First-principles data

crystal	case	functional	remark	Arrhenius activation energy E$_{a}$ with the adsorbed state as initial state, T = 250 °C [eV]	log10 A (s⁻¹), reaction from the adsorbed state, 250 °C	lg(k/s⁻¹) for the reaction starting from the adsorbed state, 250 °C	decadic logarithm of the reverse reaction rate constant, k in s⁻¹, at 250 °C	log10 of the forward rate per site in s⁻¹ at 250 °C, ignoring the reverse reaction
clean Ru(0001) surface	reaction HfCl4 → HfCl3* + Cl* at a full inhibitor layer of N,N-dimethylaniline (bound by PhNMe2 → C8H10N* + ½ H2; 1.9 per nm²), less one molecule per cell,, in-plane cell area 1.57 nm², pressure of the gas 10 Pa	transition-state theory on r2SCAN+rVV10	not checked against measurements; from a constrained structure, not a true saddle; with estimated vibrations	0.11	13.1	12.1	12.5	4.1